DFT results

When the etch step (*O)2(*SiH)SiF + HF(g) → (*O)2SiF2 + *SiH2 (HF breaking the Si-Si dimer bond; O inserted in two of its back bonds) on Si(100) 2×1 with both atoms of every dimer bearing one H (1.18 nm² cell) is calculated with transition-state theory on ωB97M-V//r2SCAN+rVV10 (remark: r2SCAN+rVV10 missed its lab check on barriers), the log10 of the reaction rate per free site (s⁻¹) from the gas at 1 Torr and 25 °C is -21.0, the log10 of the reaction rate per free site (s⁻¹) from the gas at 1 Torr and 250 °C is -10.7, the log10 of the reaction rate per free site (s⁻¹) from the gas at 1 Torr and 600 °C is -5.2, the log10 of the kinetic constant in s⁻¹ for the adsorbed molecule passing over the barrier at 25 °C is -15.7 and the log10 of the kinetic constant in s⁻¹ for the adsorbed molecule passing over the barrier at 250 °C is -3.9.

We ran transition-state theory on ωB97M-V//r2SCAN+rVV10 on the reaction O-InMe2* + O3 → O-InMe(OOOMe)* (oxidant's insertion; following O-H* + InMe3 → O-InMe2* + CH4; the grafted In is bonded to one O and one OH of the surface) on α-cristobalite SiO2(101) with 4.9 single silanols per nm² (1.63 nm² cell) (remark: not checked against measurements; one determinant describes ozone poorly) and found that its log10 of the reaction rate per free site in s⁻¹ from the gas at 1 Torr and 400 °C is 4.8.